Simulation summary

Formula, Symmetry, Theory, Result
tetragonal BaSe₂S, P4̄2₁m, r²SCAN+rVV10, mean on site force constant (Ba) 60 N/m; mean on site force constant (Se) 102 N/m; mean on site force constant (S) 128 N/m
trigonal Ba₃ZrNb₂O₉, P3̄m1, r²SCAN, mean on site force constant (Ba) 93 N/m; mean on site force constant (Zr) 319 N/m; mean on site force constant (Nb) 370 N/m; mean on site force constant (O) 153 N/m
B-Ta2O5, C2/c, r²SCAN, mean on site force constant (Ta) 519 N/m; mean on site force constant (O) 246 N/m
monoclinic SrSn₂Cl₆·5H₂O, C2/c, r²SCAN+rVV10, mean on site force constant (Sr) 115 N/m; mean on site force constant (Sn) 80 N/m; mean on site force constant (O) 568 N/m; mean on site force constant (H) 274 N/m; mean on site force constant (Cl) 48 N/m
orthorhombic Ba₃BP₃O₁₂, Ibca, r²SCAN, mean on site force constant (Ba) 91 N/m; mean on site force constant (B) 522 N/m; mean on site force constant (P) 1025 N/m; mean on site force constant (O) 356 N/m
rhombohedral Ag₆CrF₁₂, R3̄, r²SCAN, mean on site force constant (Ag) 109 N/m; mean on site force constant (Cr) 465 N/m; mean on site force constant (F) 79 N/m
cubic TiW, Fd3̄m, r²SCAN, mean on site force constant (Ti) 133 N/m; mean on site force constant (W) 184 N/m
Heusler Ni₂MnIn, -, r²SCAN, mean on site force constant (Ni) 104 N/m; mean on site force constant (Mn) 116 N/m; mean on site force constant (In) 170 N/m
monoclinic Ba₂V₃O₉, P2₁, r²SCAN+U, mean on site force constant (Ba) 88 N/m; mean on site force constant (V) 676 N/m; mean on site force constant (O) 237 N/m
hexagonal Ho₃Mn₃Ga₂Si, P6̄2m, r²SCAN, mean on site force constant (Ho) 111 N/m; mean on site force constant (Mn) 83 N/m; mean on site force constant (Ga) 105 N/m; mean on site force constant (Si) 112 N/m
CsGa3S5, P21/c, r²SCAN+rVV10, mean on site force constant (Cs) 25 N/m; mean on site force constant (Ga) 194 N/m; mean on site force constant (S) 147 N/m
Sr(VO)2(PO4)2, Fdd2, r²SCAN+U, mean on site force constant (Sr) 122 N/m; mean on site force constant (V) 436 N/m; mean on site force constant (P) 984 N/m; mean on site force constant (O) 329 N/m